## Sn2GeC3Si4 (Cm, #8)
r2SCAN meta-GGA results
remark: doubtful: the cell and its end members may not have kept one structure
energy of mixing from SnGe2Si2 and SnC2Si2 in the Cm structure: -109.0 meV/atom